First-principles data

LDA predicts that TiTaWPt (space group F-43m) has an atomic volume of 15 A^3/atom.

PBEsol+DMFT gives ordered Sc3Ta0.5Nb0.5O (space group Fm-3m) a largest lasting magnetic moment of any d shell in the paramagnetic regime of 0.462 Bohr magnetons, a largest instantaneous d-shell moment m_inst of 1.888 Bohr magnetons and a quasiparticle mass renormalization of 1.075.

GGA-PBEsol gives Ni9CdIn2 (space group P-3m1) (lattice parameters set to Pt9CdIn2 values) a net magnetic moment μ of 0.3 μB/atom.

r2SCAN-L gives MgSc2In (space group Fm-3m) a calculated E_g of 0.0 eV.

MS2 gives BaIr2As2 (space group I4/mmm) an atomic volume of 21 A^3/atom.

r2SCAN+D4+SOC gives NaCu2PSe4 (space group I-42m) an atomic volume of 22 A^3/atom.

B3LYP+SOC predicts that PbZnSeTe (space group R3m) has an atomic volume of 36 A^3/atom.

GGA-PBEsol predicts that CsVOBr3Cl (space group P1) (remark: doubtful) has a hole effective mass (harmonic mean over directions) of 1.837 m_0.

GGA-PBEsol gives ordered MgTe0.25Se0.75 (space group Pm-3m) an atomic volume of 22 A^3/atom.

r²SCAN predicts that ZrNi6Al (space group P4/mmm) (remark: without LO-TO splitting) has a maximum zone-center phonon frequency (no LO-TO splitting) of 339 cm-1.

GGA-PBEsol gives NaAgBr6 (space group R-3) a wavenumber of the lowest-lying optical phonon at the Brillouin zone centre (negative if imaginary) of -29.68 cm-1.

mTASK gives Al5N3As2 (space group R3m) (lattice parameters set to Ga5N3As2 values) a D(E) averaged from about 0.2 eV below to about 0.2 eV above E_F of 0.078 states/eV per atom.